| compound | space group | theory | remark | bulk modulus [GPa] |
|---|---|---|---|---|
| tetragonal Mg$_{2}$Pt$_{9}$Ru | P4/mmm, no. 123 | PBEsol | - | 237 |
| tetragonal AlCFe$_{2}$Pd | P4/mmm, no. 123 | LDA | doubtful | 223 |
| cubic AgCuInY | F$\bar{4}$3m, no. 216 | WC | - | 98 |
| monoclinic AsLa$_{4}$SnTe$_{2}$ | P2/m, no. 10 | MACE-MPA-0 (machine-learned potential) | - | 51 |
| orthorhombic Bi$_{2}$CdSr$_{2}$ | Cmc2$_{1}$, no. 36 | SevenNet-0 (machine-learned potential) | - | 28 |
| tetragonal Cd$_{3}$SSe$_{3}$Sn | I4mm, no. 107 | MACE-MPA-0 (machine-learned potential) | - | 55 |
| rhombohedral zinc silicon nitride | R3m, no. 160 | PET-MAD-S 1.6 (machine-learned potential) | - | 186 |
| CuZnInSe3 | Cm | MACE-MPA-0+D3(BJ) (machine-learned potential) | - | 62 |